1. O vacancy with added NH near the interface of amorphous SiO<sub>2</sub> on amorphous InGaZnO<sub>4</sub>, within non-crystalline SiO<sub>2</sub>, 5.6 Å from interface no. 1: DFT (r2SCAN) (remark: one site in one model; the same calculation in HSE06 missed its lab check) (+1/0) charge transition level above the a-InGaZnO<sub>4</sub> VBM 0.46 eV